cesium cadmium tribromide (space group P6$_{3}$/mmc), (10$\bar{1}$0) surface, 20.5 Å thin film | TPSS | electron affinity: 2.64 eV
ordered GeSe$_{0.25}$S$_{0.75}$, atomically thin sheet | WC | electron affinity: 3.47 eV